| Formula | Space group | System | Theory | Remark | Result |
|---|---|---|---|---|---|
| GaN | - | pair made of an arsenic-on-nitrogen substitution and a manganese-on-gallium substitution (As$_\text{N}$–Mn$_\text{Ga}$), charge -1, spin 5/2, about C3v symmetry, nucleus: N with 4 Ga at 1.96 to 1.99 Å, 2.68 Å from the atom with the most spin | HSE06 | - | ¹⁴N isotropic hyperfine coupling constant 5.09 MHz; axial part b of the ¹⁴N hyperfine interaction (A∥ = a$_{iso}$ + 2b) 0.39 MHz; C$_{Q}$(¹⁴N) 0.11 MHz; EFG asymmetry (V$_{xx}$ − V$_{yy}$)/V$_{zz}$ 0.00; net unpaired spin inside the atomic Voronoi polyhedron 0.044 electrons; PAW-sphere s spin population of the atom 0.008 electrons |
| hydroxylated (-111) surface of monoclinic HfO$_{2}$ with 2.3 terminal OH/nm² and 2.3 bridging OH/nm² | - | band of the umbrella of CH3 bonded to C (2 modes per cell) at the reacting site after the step O-H* + GaEt3 → O-GaEt2* + C2H6, lateral cell size 1.3 nm² | PBEsol | not checked against measurements; the product may have lower forms; rough, from few k-points | infrared intensity per cell, sum of the two in-plane polarizations 3.0 km/mol |
| Bi2Se3 | R-3m | cleavage on the (0001) plane, tetradymite structure, cut between atomic planes 2.80 Å apart, with Se outermost on both sides | optB88-vdW on rescaled r2SCAN+rVV10 geometries | not checked against measurements | relaxed work of separation W$_{sep}$ in the 1×1 surface cell (both surfaces combined) 0.319 J/m^2; unrelaxed work of separation (both surfaces combined) 0.319 J/m^2; σ$_{max}$ in rigid decohesion (estimated at the r2SCAN+rVV10 peak-traction opening) 1.33 GPa |
| bare rutile TiO2(110) | - | ordered monolayer of the sulfonic acid C10H5F17O3S (R-SO3H → RSO3* + H*, R = 1H,1H,2H,2H-perfluorodecyl, H* on a surface anion), 2.61 molecules per nm², 1 per cell | rev-vdW-DF2 | this kind of calculation missed its lab check; sensitive to the slab's thickness; such tilts were far too large | cant angle of the chains from the surface normal 47 ° |
| ordered Hf$_{0.5}$Zr$_{0.5}$O$_{2}$ | Pc | pair made of a lanthanum-on-zirconium substitution and a lanthanum-on-zirconium substitution (La$_\text{Zr}$–La$_\text{Zr}$), polar orthorhombic phase, Hf and Zr in alternate (001) planes, charge -1, spin 1/2, about C1 symmetry, nucleus: La with 8 O at 2.30 to 2.85 Å, part of the defect, 2.3 Å from the atom with the most spin | HSE06 | this charge is never the stable one; the isotropic part lacks core polarization | isotropic HFCC for lanthanum-139 109 MHz; b(¹³⁹La) (A∥ = a$_{iso}$ + 2b) 52.6 MHz |
| Mg-doped AlAs (F-43m, 3.4×10²⁰ cm⁻³, 1.56% of Al sites substituted) | - | regularly spaced neutral dopants, constrained to the pristine r2SCAN cell, no SO coupling | TASK on r2SCAN geometries | not checked against measurements | shift of the valence band maximum on doping, referenced to the host atomic cores 0.058 eV; Bloch character retained by the valence band edge 90 %; Mg character of the VBM 0.6 %; doping-induced conduction band edge shift (aligned at the host cores) 0.026 eV; unfolded weight at the conduction band edge E$_{c}$ 99 %; projection of the CBM state onto Mg 0.2 % |
| the aqueous oxidation of the Ge-Si bond of GeH3-SiH3 (a cluster model of SiGe) by H2O2 with F⁻ | - | 3 further explicit waters, etchant at 1 mol/L, its parts already together, multistep oxidation | LC-ωPBE-D3(BJ)/SMD//B3LYP-D4 | this method missed its lab check | Gibbs free energy change from the separated reactants to the product complex at 25 °C -393.9 kJ/mol |
| amorphous In-Ga-Zn oxide (In:Ga:Zn = 3:2:1) | - | O atom (bonded to 3 In and 1 Zn; 2.82 Å from the defect) at interstitial H (charge -1; as a hydroxyl; nearest metals Ga at 2.5 Å, In at 2.7 Å, In at 2.9 Å, In at 2.9 Å and In at 3.0 Å) | r²SCAN | not checked against measurements; a learned potential made the glass; it may ionize in a larger cell; metals trap two of the electrons, and in HSE06 such forms are almost never as stable as charge +1; includes a lasting rearrangement of the glass; without the cell's charged background, about 0.2 eV higher per unit of positive charge; with the core hole its sign may differ | initial-state ΔBE(O 1s) vs. the O mean in the defect-free film -0.35 eV; initial-state O 1s core-level shift (CLS) from the same atom's binding energy in the pristine structure -0.06 eV |